formula & space group & case & functional & calculated direct band gap [eV] \\
\hline
MoO$_{12}$W$_{3}$ & Pmm2 & under 12 GPa pressure & HSE06@PBE & 2.046 \\